{"compound": "Lu2ZrRh", "space_group": "P4/mmm", "method": "HSE06", "average DOS within approximately ±0.2 eV of the Fermi level [states/eV per atom]": 0.853, "mean magnitude of the group velocity on the Fermi surface [10⁵ m/s]": 3.435}
{"compound": "In2GeS", "space_group": "R-3m", "system": "at the lattice parameters of In2SiS", "method": "PET-MAD-S 1.6 (machine-learned potential)", "remark": "without LO-TO splitting", "highest optical phonon frequency at Γ [cm^-1]": 181}
{"compound": "stannite-type CuMn2InSe4", "space_group": "I-42m", "system": "-1.5% (001) biaxial strain", "method": "r2SCAN", "highest spin magnetic moment among all atomic sites [μ_B]": 4.342, "E(ε) − E(0) [meV/atom]": 1.899, "average in-plane stress (tensile positive) [GPa]": -0.830}
{"compound": "B2NP", "space_group": "R3m", "method": "QSGW", "theoretical energy gap [eV]": 1.3}
{"compound": "δ-hafnium(III) nitride", "system": "under uniaxial strain of +2.4% in the [111] direction", "method": "PBEsol", "average DOS within approximately ±0.2 eV of the Fermi level [states/eV per atom]": 0.299, "mean magnitude of the group velocity on the Fermi surface [10⁵ m/s]": 10.78, "E(ε) − E(0) [meV/atom]": 6.658, "applied uniaxial stress (σ > 0 for tension) [GPa]": 7.755}
{"compound": "Sr2NiCuSb2", "space_group": "P-6m2", "method": "AM05", "average DOS within approximately ±0.2 eV of the Fermi level [states/eV per atom]": 0.548}
{"compound": "Cu3Al", "space_group": "P63/mmc", "method": "LDA (VWN)", "average DOS within approximately ±0.2 eV of the Fermi level [states/eV per atom]": 0.317}
{"compound": "L11 PtPd", "space_group": "R-3m", "method": "MACE-MPA-0 (machine-learned potential)", "lowest zone-centre optic mode frequency (negative when imaginary) [cm^-1]": 91.86}